Simulation summary

Task: estimate the r²SCAN+rVV10 result for C13H3BBr6F2N2S in P-1.
Answer: mean Bader charge (C) 0.11 e, mean Bader charge (H) 0.12 e, mean Bader charge (B) 2.43 e, mean Bader charge (N) -1.50 e, mean Bader charge (S) 0.39 e and mean Bader charge (Br) 0.03 e